DFT results

* (11-20)-oriented EuPdP surface (P63/mmc), 4.1 Å film: HSE06 hybrid DFT calculated band gap E_g 0.0 eV
* Fe4RuCoAl6 (Cmmm): PET-OMat-S (machine-learned potential) ω_max(Γ) of the simulation cell 370.5 cm^-1, mixing energy relative to Fe5CoAl6 and Ru5CoAl6 in the Cmmm structure -5.158 meV/atom
* ScMnAsO (P4/nmm), Sc_i⁰ defect, 32-atom cell: HISS (remark: doubtful) total magnetic moment per cell 36.69 Bohr magnetons
* MgAl2O4 spinel (Fd-3m): evGW0@r2SCAN calculated max. energy gap near E_F 8.488 eV, calculated energy gap between occupied and unoccupied states 8.488 eV
* CaLu2O4 (Fd-3m), neutral O vacancy, 28-atom cell, from the pure elements: DFT (PBEsol) formation enthalpy 6.6 eV
* NiPtBi2O8 (P2/m), Sn_Bi defect, 1 in 4: DFT (PBEsol) DOS within ~0.4 eV of E_F 0.350 states/eV per atom, spin polarization ratio near the Fermi energy 4.41 %, total magnetic moment per cell 2.787 Bohr magnetons, largest atomic spin magnetic moment 0.870 Bohr magnetons
* (001)-oriented Y2Hf2N3 surface (C2/m), 10.9 Å film: DFT (PBEsol) calculated band gap E_g 0.0 eV
* MgCd3Hg4Te8 (Pm), Zn_Hg defect (site 1 of 4), 1 in 8: DFT (PBEsol) energy of substitution -0.4 eV
* Ba2Sc2O5 (Pbam), Cs_Ba defect, 1 in 8: HSE06 hybrid DFT (remark: doubtful: it includes the strain energy of another functional's geometry) energy of substitution 5.2 eV
* TaAu2Cu (P4mm), (110) surface, 4.1 Å film: r2SCAN meta-GGA DOS within ~0.2 eV of E_F 0.726 states/eV per atom
* Sr2Ag6In (P-3m1): HSE06 hybrid DFT V/N 24 Å³ per atom
* CaPuO4 (R-3m), V_O⁰ defect (10-fold site), 24-atom cell: OFR2 (remark: doubtful) DOS within ~0.4 eV of E_F 0.458 states/eV per atom, spin polarization ratio near the Fermi energy 99.99 %